DFT results

| compound | space group | case | theory | result |
|---|---|---|---|---|
| tetragonal Ra$_{2}$InO$_{3}$F | P4/nmm | - | r2SCAN | nearest-neighbour In–O distance 2.11 Å; nearest-neighbour Ra–O distance 2.71 Å; nearest-neighbour In–F distance 2.73 Å |
| trigonal TiNb$_{3}$Al$_{2}$C$_{2}$ | P3m1 | - | r2SCAN | nearest-neighbour Ti–C distance 2.11 Å; nearest-neighbour Nb–C distance 2.18 Å; nearest-neighbour Nb–Al distance 2.87 Å; nearest-neighbour Ti–Al distance 2.87 Å |
| triclinic C$_{14}$H$_{19}$NO$_{5}$ | P1 | - | r2SCAN+rVV10 | elastic shear modulus 6.1 GPa; E 15.6 GPa; Poisson's ratio 0.28; crystal density 1.37 g/cc; K 11.2 GPa; A^U 1.9 |
| trigonal NiRhIrO$_{6}$ | P-31c | - | r2SCAN+U | E$_{f}$ -0.9 eV/atom |
| CaRh2Ga3 | Cmcm | - | r2SCAN | maximum ρλ over the transport axes 22.2 ×10⁻¹⁶ Ω m² |
| triclinic Sm$_{2}$Cu(SO$_{4}$)$_{2}$(TeO$_{3}$)$_{2}$ | P-1 | - | r2SCAN+U | sulfur electric field gradient (V$_{zz}$) 1.99 ×10²¹ V/m²; sulfur electric field gradient (EFG) asymmetry parameter 0.94; magnitude of C$_{Q}$(S) 3.34 MHz; position of the highest-frequency peak in the sulfur NQR spectrum 1.90 MHz |
| tetragonal Zr$_{6}$C$_{2}$N | P4$_{2}$/mnm | - | r2SCAN | interband part of Im ε(ω) at a photon energy of 3 eV 10; interband part of Im ε(ω) at a photon energy of 5 eV 9.2 |
| monoclinic C$_{16}$H$_{14}$Cl$_{2}$CuN$_{4}$S$_{2}$ | P2$_{1}$/c | - | r2SCAN+rVV10 | net magnetic moment μ 0.0 Bohr magnetons per atom |
| hexagonal AcReH$_{9}$ | P6$_{3}$/mmc | - | r2SCAN | mean Bader basin volume V$_{Bader}$ of Ac 23.6 Å3; mean Bader basin volume V$_{Bader}$ of Re 13.7 Å3; mean Bader basin volume V$_{Bader}$ of H 7.0 Å3 |
| rhombohedral La$_{2}$MgNbO$_{6}$ | R-3 | - | r2SCAN | electron eff. mass (ab plane) 11 mₑ; m$_{e}$*[001] 36 mₑ |
| rhombohedral Ce$_{5}$Y$_{2}$O$_{13}$ | R3m | - | r2SCAN | electron effective mass for density of states calculations 13 mₑ; effective DOS N$_{c}$ (T = 300 K) 1.2e+21 cm⁻³; spacing of the two lowest CBs 0.01 eV; effective mass of holes 7.2 mₑ; hole DOS mass m$_{dh}$ 17 mₑ; 300 K effective density of valence-band states N$_{V}$ 1.8e+21 cm⁻³ |
| rhombohedral IrPtCu$_{2}$ | R-3m | iridium-193 Mössbauer spectra | r2SCAN | Ir isomer shift δ (vs. Ir metal) 0.32 mm/s |
| orthorhombic NOF | P2$_{1}$2$_{1}$2$_{1}$ | - | r2SCAN+rVV10 | hole mass along the b-axis 3.4 mₑ; m*$_{h}$,a 20 mₑ |
| hexagonal RbZn$_{4}$SbO$_{7}$ | P6$_{3}$mc | - | r2SCAN | formation energy relative to the convex hull 0.0 meV atom⁻¹; crystal binding energy relative to isolated atoms 3.93 eV/atom; crystal density 5.89 g/cc; DFT+SOC formation energy -1.694 eV/atom |
| monoclinic Rb$_{2}$PaU$_{2}$Se$_{6}$ | C2/m | - | r2SCAN+rVV10 | rubidium electric field gradient (V$_{zz}$) -4.06 ×10²¹ V/m²; rubidium electric field gradient (EFG) asymmetry parameter 0.07; magnitude of C$_{Q}$(Rb) 13.1 MHz; position of the highest-frequency peak in the rubidium NQR spectrum 6.56 MHz |
| monoclinic C$_{14}$H$_{10}$Cl$_{2}$N$_{4}$ | C2/c | - | r2SCAN+rVV10 | electron effective mass 4.90 mₑ |